Calculated properties

crystal	space group	system	method	remark	result
Ga3Ge2ZnZr3	P-62m	-	PBEsol	without LO-TO splitting	top optical phonon 233 cm⁻¹
Rb2NaZnF6	Fm-3m	-	PBEsol	-	volume 15.0 Å³ per atom
Ga2AsSb	R-3m	on the lattice of Al2AsSb	r²SCAN	-	density of states within about 0.2 eV of the Fermi level 0.423 states/eV per atom; mean Fermi velocity 9.940 10⁵ m/s
BaFLaS2	P4/nmm	-	optPBE-vdW	-	lowest optical phonon at the zone centre (negative if imaginary) 12.10 cm⁻¹
Cd3Hg2Zn3S8	P3m1	-2% biaxial strain in the (0001) plane	Stillinger-Weber (force field)	-	energy relative to the unstrained cell 8.400 meV/atom; mean in-plane stress, positive in tension -2.965 GPa
Ga5InSb6	P3m1	(10-10)-plane biaxial strain: -3%, cell clamped out of plane	PBEsol	doubtful: differences from other cells or methods may come from unequal k-meshes, smearings or other settings; without LO-TO splitting	top optical phonon 234 cm⁻¹
LaN	I-43m	in the LaO lattice	r²SCAN	-	theoretical band gap 0.68 eV
LiScAgAl	F-43m	-	rev-vdW-DF2	-	energy of formation -0.34 eV per atom
BaCa3Sn8	R32	-	HISS	-	volume 33.3 Å³ per atom
BiLaNa2S3Te	Pm	uniaxially strained by +1% along [001]	r²SCAN	-	lattice constant a 7.329 Å; lattice constant b 4.229 Å; lattice constant c 7.483 Å; density 4.736 g/cm³; mean distance to the nearest neighbour 2.877 Å; shortest distance from Bi to its first shell of neighbours 2.810 Å
S3Se2Sn6Te	Cm	-	PBEsol	-	volume 25.7 Å³ per atom
BaMgPt2Zn	I-4m2	-	HSE06	-	lowest optical phonon at the zone centre (negative if imaginary) 77.90 cm⁻¹
Pt2S3Te	P3m1	(0001)-plane biaxial strain: +3%, cell clamped out of plane	HSE06+D3(BJ)	doubtful: it relaxed to a cell whose proportions differ from the given one's by over 8%	lowest optical phonon at the zone centre (negative if imaginary) 43.27 cm⁻¹
SeSr4Te3	Cmmm	-	mBEEF	-	volume 36.7 Å³ per atom
FeInLa2O6	R-3	-	r²SCAN	not the ground state	lowest optical phonon at the zone centre (negative if imaginary) 19.67 cm⁻¹
L12 Ir3V	-	uniaxially strained by +1.5% along [001]	r²SCAN	-	density 18.73 g/cm³; mean distance to the nearest neighbour 2.682 Å; shortest distance from Ir to its first shell of neighbours 2.682 Å; longest distance from Ir to its first shell of neighbours 2.708 Å; mean transverse strain -0.430 %